Computed values

compound & symmetry & case & measured & method & remark & result \\
\hline
In5GaSe6 & - & sheet & - & PBE+D3(BJ) & doubtful & VBM depth below vacuum 5.66 eV \\
Sn & - & (001) film, about 9 Å thick, with Si for the outermost Sn & - & LDA & - & E$_{vac}$ − E$_F$ 4.21 eV \\
beta-Si$_3$N$_4$ & - & (0001) surface, 7.3 Å thick layer & Si3N4 (phase not stated): mean surface energy 1.8 J/m² (clean powder) & PW91 & doubtful: it includes the strain energy of another functional's geometry & specific surface energy 2.73 J m⁻² \\
Cd$_2$SbAuTe$_5$ & P3m1 & point defect Cd$_{Sb}$[0], supercell size: 36 atoms & - & PBE+D3(BJ) & - & avg. 1NN radial relaxation around the defect (+ outward, − inward) -0.052 Å; largest displacement of a host atom 0.118 Å \\